DFT results

## MnCo2Sn (P4/mmm), neutral Mn vacancy, 32-atom cell, from the pure elements
PET-OMat-S (machine-learned potential) results
energy of formation: 2.01 eV

## monoclinic Zr6N5O(010) surface (No. 12), film thickness 9.7 Å
PBEsol results
workfunction: 3.34 eV

## Pd3AuSn, slab model of the (001) surface, thickness: approx. 9 Å, indexing: ordered cell, substitution: Sb for outermost Sn
PBEsol results
DOS near E_F (about ±0.2 eV): 0.499 states/eV per atom

## orthorhombic CoPdNi6 (No. 65)
r2SCAN results
DOS near E_F (about ±0.4 eV): 1.034 states/eV per atom
spin polarization around the Fermi energy: -72.91 %
maximum local spin moment: 1.997 μB

## monoclinic Cd6S2Se3Te (No. 8), Bi replacing Se (site 2 of 3), 1 in every 9 substituted
GW (G0W0 from r2SCAN) results
calculated largest energy gap near the Fermi level: 0.486 eV
calculated HOMO-LUMO energy gap ΔE_HL: 0.486 eV

## monoclinic Ta6OsRu (No. 12)
HSE06 results
DOS near E_F (about ±0.4 eV): 0.436 states/eV per atom

## hexagonal Mn3Ge (P63/mmc), Cu substituting for Ge, 1 in 6
HSE06 results
DOS near E_F (about ±0.4 eV): 0.433 states/eV per atom
spin polarization around the Fermi energy: -47.19 %
cell spin magnetic moment: 76.51 μB
maximum local spin moment: 4.340 μB

## In2BPAs2 (Imm2), (010) surface, 7.8 Å film
r2SCAN results
DOS near E_F (about ±0.2 eV): 0.121 states/eV per atom